Simulation summary

sodium strontium tantalum oxide (NaSrTa2O6) [No. 65] by r2SCAN+rVV10 → net spin moment 0.0 μ_B/atom